Task: estimate the PBEsol+D3 result for strontium carbonate in R-3c, no. 167 (keeping the CaCO₃ lattice).
Answer: calculated minimum vertical band gap 5.199 eV

Task: estimate the rev-vdW-DF2 result for NbW₂MoSe₈ in Pmm2, no. 25 ([001] axis strained uniaxially by -3.6%) (remark: doubtful: the average over energy may be far from the value at the Fermi level itself, and can even change the other way).
Answer: average DOS within approximately ±0.4 eV of the Fermi level 0.283 states/eV per atom

Task: estimate the r2SCAN result for YSc₄N₅ in C2/m, no. 12.
Answer: cell length a 10.77 Å, lattice constant b 3.246 Å, unit-cell parameter c 7.967 Å, ρ 4.639 g/cc, mean distance to the closest neighbouring atom 2.236 Å and conventional-cell β 119.5 °

Q: What does PBE give for barium zincate in P3m1, no. 156 (0.5 GPa)?
A: The c11 is -227.8 GPa, the c12 is 339.1 GPa, the c13 is 51.01 GPa, the c33 is 141.3 GPa and the c44 is -26.09 GPa.